Simulation summary

r2SCAN run on monoclinic HfO2, Mg–Mg complex (Mg_Hf–Mg_Hf), q = -2 (remark: such values missed their lab check, which had only other elements) finished: initial-state Hf 4f binding-energy shift from the perfect crystal (one atom 4.0 Å from the defect's centre) = -0.50 eV, initial-state Hf 4f binding-energy shift from the perfect crystal (one atom 4.4 Å from the defect's centre) = -0.42 eV